Calculated properties

We ran HSE on an As–P defect pair (As_Si–P_C) in 4H-silicon carbide (on the hexagonal site of C and the quasi-cubic site of Si, net spin 1 μB at charge +1 and 0 μB at charge 0) (remark: one charge is never the lowest (negative U); the same atoms are lower as another defect; such barriers missed their lab check, and real ones can be far lower) and found that its non-radiative electron-capture barrier by Marcus theory, starting from charge state +1 is 0.00 eV, its Eb,p (classical, CC diagram, q = 0 before capture) is 2.03 eV and its hole capture barrier from Marcus theory (initial charge state 0) is 1.34 eV.
When the aqueous conversion of [Sn(C6H6O7)(H2O)2] (square pyramidal, singlet, ligand bound by 1 alcohol OH and 2 carboxyl O, protonated at carboxyl O and coordinated alcohol O) to [Sn(C6H6O7)(H2O)] (seesaw, singlet, ligand bound by 1 alcohol O and 2 carboxyl O, protonated at carboxyl O ×2) (balanced by liquid water; ligand, in any protonation state: citrate) is calculated with ωB97M-V/SMD//B3LYP-D4 with 12 explicit outer waters and a learned potential's vibrations (remark: not checked against measurements; unsure by about 10 kJ/mol), the change in standard Gibbs free energy at 25 °C is 14.0 kJ/mol.
When an O atom (neighbours Ga at 1.88 Å (which has 4 O), Ga at 1.91 Å (4 O), In at 2.29 Å (5 O); 2.28 Å from the defect) at an O vacancy (charge +2; the missing O was bonded to 2 In and 1 Ga; nearest metals In at 1.9 Å, In at 2.5 Å, Ga at 2.7 Å, Ga at 3.4 Å and In at 3.8 Å) in amorphous InGaZnO4 of low density (4.75 g/cm³) is calculated with r2SCAN with a full core hole (remark: such values missed their lab check; a learned potential made the glass), the O K-edge XAS onset shift vs. the same atom in the defect-free structure is -0.64 eV and the O K-edge XAS centroid shift vs. the same atom in the defect-free structure is -0.35 eV.
When the gas-phase ion-pair formation e⁻ + SeMe(OtBu) → SeMe⁻ + OtBu⁺ (rearranged) + e⁻ is calculated with B2GP-PLYP-D3(BJ)//ωB97X-D3(BJ) (remark: not checked against measurements), the 0 K thermochemical threshold energy is 6.48 eV.
When the aqueous conversion of [Hg(C2H3N3)2(H2O)3]²⁺ (distorted square pyramidal, singlet, ligand bound by 2 ring N, protonated at ring N ×2) to [Hg(C2H3N3)2(H2O)2]²⁺ (seesaw, singlet, ligand bound by 2 ring N, protonated at ring N ×2) (balanced by liquid water; ligand, in any protonation state: 1,2,4-triazole) is calculated with LC-ωPBE-D3(BJ)/SMD//B3LYP-D4 with no outer waters (remark: not checked against measurements; a structure keeps a stray imaginary mode), the change in standard Gibbs free energy at 25 °C is -17.1 kJ/mol.
We ran PBE0-D3(BJ)//ωB97X-D3(BJ) on the gas-phase ion-pair formation e⁻ + Ni(NMe2)2 → Ni(NMe2)⁻ + NMe2⁺ (rearranged) + e⁻ (remark: not checked against measurements; a ground state's spin is unsure) and found that its 0 K thermochemical threshold energy is 7.90 eV.
When a single Zr adatom on Mo(211) is calculated with transition-state theory on r2SCAN+rVV10 (remark: this method missed its lab check on barriers; the slab's magnetism may be an artefact), the jump rate per path along the easiest diffusion direction at 25 °C is 320000 s⁻¹, the jump rate per path along the easiest diffusion direction at 100 °C is 7.8e+06 s⁻¹, the jump rate per path along the easiest diffusion direction at 250 °C is 2.9e+08 s⁻¹ and the jump rate per path along the easiest diffusion direction at 400 °C is 2.2e+09 s⁻¹.
When the band of the O-H stretch of weakly hydrogen-bonded OH bonded to Si (the lower in wavenumber of 2 such; one mode per cell) at the reacting site before the step O-H* + Hf(MeCp)2Me(OMe) → O-Hf(MeCp)Me(OMe)* + MeCpH on (101) surface of α-cristobalite SiO2 with 4.9 Q³ silanols/nm² (1.6 nm² cell) is calculated with r2SCAN+rVV10 (remark: such values missed their lab check in r2SCAN+rVV10; rough for a hydrogen-bonded group), the Morse-corrected vibrational frequency is 3500 cm⁻¹.
We ran DD-PBE0 on HSE06 geometries on an Ag–N defect pair (Ag_Zn–N_O) in B4 zinc oxide (charge -1, spin 1/2, about C3v symmetry, nucleus: Zn with 4 O at 1.97 to 2.01 Å, 2.96 Å from the atom with the most spin) and found that its zinc-67 nuclear quadrupole coupling constant (NQCC) is 6.95 MHz and its Voronoi spin population of the atom is 0.004 electrons.
When a threefold-coordinated Si atom with one dangling bond and three Si neighbours, near the interface between Al2O3 and Si(001) (0.5 Å into the Si from interface 2, the lower (001) face of Si against Al2O3, total charge 0, reaction: Si• + H2 → Si-H + H) is calculated with RPBE (remark: one path at one site in one model; the same calculation in HSE06 missed its lab check), the E(separated products) − E(separated reactants) is 1.25 eV.
When an O atom (bonded to 2 In and 1 Ga; to 2 In, 1 Ga and 1 Zn without the defect; 3.07 Å from the defect) at an O vacancy (charge +2; the missing O was bonded to 2 Ga and 1 Zn; nearest metals Zn at 2.0 Å, Ga at 2.4 Å, Ga at 3.0 Å, Zn at 3.5 Å and In at 3.6 Å) in amorphous oxide with a metal composition of In:Ga:Zn = 1:4:1 is calculated with r²SCAN (remark: not checked against measurements; a learned potential made the glass; without the cell's charged background, about 0.2 eV higher per unit of positive charge; with the core hole its sign may differ), the initial-state O 1s core-level shift (CLS) from the mean O binding energy in the defect-free film is 0.08 eV and the initial-state chemical shift of the O 1s XPS binding energy from the same atom's defect-free value is -0.17 eV.
We ran rev-vdW-DF2 on C2H2 on the Al-terminated CuAl2(001) slab (θ phase, initial N adatom density 5.5 per nm²) (1.46 nm² cell) (remark: this method missed its lab check on clean surfaces; the surface itself rearranges; the layer rearranges into a higher form than its reference, and a lower one may exist; an adsorbed state may be short-lived) and found that its adsorption energy ΔE_ads (exothermic negative) is -2.20 eV and its adsorption energy difference from the bare surface (positive if weaker) is 0.03 eV.
When a single Ge adatom on Si(111), with one F on each top Si atom is calculated with transition-state theory on HSE06//r2SCAN+rVV10 with r2SCAN+rVV10's prefactor (remark: the same calculation in r2SCAN+rVV10 missed its lab check on barriers; the adatom is metastable, as it's lower once it enters or rearranges the surface; an idealized termination; only a scale, as the barrier is under 3 kT), the jump rate per path along the easiest diffusion direction at 400 °C is 9.7e+10 s⁻¹.
We ran r²SCAN on Ga on P's site in MoP (P-6m2) and found that its q_Bader(Ga) is -0.11 e, its μ(Ga) is 0 μ_B, its defect relaxation volume is 2.9 Å³, its nearest Ga–Mo separation is 2.53 Å and its nearest Ga–P separation is 3.14 Å.
We ran ωB97X-D3(BJ) on PtHCl(CO)2 + SiH4 → PtH2(CO)2 + SiH3Cl (gas-phase ligand exchange) and found that its r(Pt–Cl) of the reacting bond in the first reactant is 2.29 Å, its BO_Mayer(Pt–Cl) of the reacting bond in reactant 1 is 0.80, its atomic charge of Pt in the first reactant from Hirshfeld population analysis is 0.22 e, its d(Si–H) of the reacting bond in the second reactant is 1.48 Å, its Mayer bond index for the Si-H bond that reacts in the second reactant is 0.96 and its Hirshfeld partial charge on the Si atom of the second reactant is 0.29 e.
We ran LAK on r2SCAN geometries on an O atom (bonded to 2 Ga and 1 Zn; 3.13 Å from the defect) at an O vacancy holding two H (charge +2; as one H on metal and a hydroxyl; the missing O was bonded to 3 Ga; nearest metals Ga at 1.6 Å, Ga at 2.6 Å, Ga at 3.0 Å, Ga at 3.3 Å and Ga at 3.3 Å) in amorphous Ga-Zn oxide (Ga:Zn = 5:1) (remark: such values missed their lab check; a learned potential made the glass) and found that its C_Q(¹⁷O) is 4.22 MHz.